Calculated properties

compound & symmetry & case & theory & remark & result \\
\hline
tetragonal Fe$_{4}$AlSi$_{3}$ & P4/mmm, No. 123 & point defect Sn$_{\mathrm{Al}}$, substitution level 1/4 & r2SCAN+SOC & - & energy of substitution 3.01 eV \\
hexagonal MgScGa & P$\bar{6}$2m, No. 189 & (10$\bar{1}$0)-oriented surface, film thickness 18.1 Å & r2SCAN+D3(BJ)-ATM & - & surface energy γ 1.64 J/m^2 \\
Sc2AsS & R-3m & (11-20) surface, 3.7 Å film & r2SCAN & - & WF 3.33 eV \\
Hf12In3Ga & P4/mmm & Zr substituting for Hf (site 1 of 5), 1 in 24 & r2SCAN & - & DOS near E$_{F}$ (about ±0.4 eV) 0.785 states/eV per atom \\
monoclinic ordered AlAs$_{0.5}$Sb$_{0.5}$ & Cm, No. 8 & point defect V$_{\mathrm{Al}}^{0}$ (next to 2 Al, 4 As and 2 Sb), simulation box of 32 atoms & r2SCAN & - & DOS near E$_{F}$ (about ±0.4 eV) 0.334 states/eV per atom \\
monoclinic KLaSiSe$_{4}$ & P2$_{1}$, No. 4 & point defect V$_{\mathrm{Se}}^{0}$ (site 2 of 4), simulation box of 28 atoms & HSE06 & - & average outward relaxation of the first-neighbor shell around the defect -0.363 angstrom; largest displacement of a host atom 0.445 angstrom \\
rhombohedral Ag$_{6}$Cu & R$\bar{3}$, No. 148 & - & r2SCAN & - & DOS near E$_{F}$ (about ±0.2 eV) 0.255 states/eV per atom \\
AuGaTe2 & I-42d & - & PET-OMat-S+D3(BJ) (machine-learned potential) & - & mean atomic volume 29.9 Å^3/atom \\
hexagonal FrNiBr$_{3}$ & P6$_{3}$/mmc, No. 194 & point defect Br$_{\mathrm{Ni}}^{0}$, 30-atom simulation cell, with respect to the elemental phases & r2SCAN+rVV10 & doubtful: it includes the strain energy of another functional's geometry & formation energy E$_{f}$ 3.86 eV \\
orthorhombic Sc$_{3}$VO$_{7}$ & C222$_{1}$, No. 20 & point defect Mo$_{\mathrm{V}}$, substitution level 1/4 & MN15 & - & calculated E$_{gap}$ (HOMO-LUMO) 3.275 eV; total spin magnetic moment of the cell 1 Bohr magnetons; largest on-site spin moment 0.896 Bohr magnetons \\
Sc6IrSb2 & P-62m & - & PBEsol & - & K$_{0}$ 85 GPa \\
orthorhombic TaNiTe$_{2}$ & Pmna, No. 53 & 2D sheet, 1 ML & vdW-DF-C09 & doubtful: it includes the strain energy of another functional's geometry & formation enthalpy -0.22 eV/atom \\
D03 Fe$_{3}$Ge & - & point defect Re$_{\mathrm{Fe}}$ (next to 4 Fe and 4 Ge), substitution level 1/24 & r2SCAN+rVV10 & - & DOS near E$_{F}$ (about ±0.4 eV) 0.765 states/eV per atom; DOS spin polarization near E$_{F}$ -43.19 %; total spin magnetic moment of the cell 54.66 Bohr magnetons; largest on-site spin moment 2.768 Bohr magnetons \\
tetragonal WCo$_{3}$Al$_{2}$ & P4/mmm, No. 123 & (110)-oriented surface, film thickness 7.7 Å & LDA (VWN) & - & DOS near E$_{F}$ (about ±0.2 eV) 0.858 states/eV per atom \\
monoclinic CaAg$_{8}$Zn$_{4}$ & C2/m, No. 12 & point defect Ca$_{\mathrm{i}}^{0}$, 26-atom simulation cell, with respect to the elemental phases & r2SCAN+D3(BJ) & doubtful: the cell, or its vacuum, may be too small for this result & formation energy E$_{f}$ 2.12 eV \\
RaGa2Br6 & R3 & sheet, 4 layers & rVV10 & - & electron band mass 0.88 m_0 \\
Nb8Fe & Fmmm & (001) surface, 6.8 Å film & HSEsol & - & calculated energy band gap 0.00 eV \\
orthorhombic LaSc$_{2}$BiO$_{6}$ & Pmm2, No. 25 & point defect V$_{\mathrm{O}}^{0}$ (next to 2 Bi and 2 Sc), 30-atom simulation cell, with respect to the elemental phases & r2SCAN & - & formation energy E$_{f}$ 4.34 eV \\
tetragonal Ti$_{3}$TaRu$_{2}$ & P4/mmm, No. 123 & point defect Mo$_{\mathrm{Ta}}$, substitution level 1/4 & PET-OMAD-S (machine-learned potential) & - & energy of substitution -0.09 eV \\
orthorhombic LaGaSe$_{2}$ & Cmcm, No. 63 & (001)-oriented surface, film thickness 8.4 Å & PBEsol & - & surface energy γ 0.97 J/m^2 \\
tetragonal Rh$_{3}$Ga & I4/mmm, No. 139 & (100)-oriented surface, film thickness 7.7 Å & r2SCAN & - & WF 4.85 eV \\
Al2Te3 & Cc & (010) surface, 6.3 Å film & r2SCAN & - & surface energy γ 0.32 J/m^2 \\
CsCeS2 & R-3m & (11-20) surface, 4.2 Å film & PBEsol & - & largest on-site spin moment 0.946 Bohr magnetons \\
rhombohedral Ti$_{2}$InN & R$\bar{3}$m, No. 166 & (11$\bar{2}$0)-oriented surface, film thickness 6.1 Å & LDA & doubtful: it includes the strain energy of another functional's geometry & surface energy γ 2.20 J/m^2 \\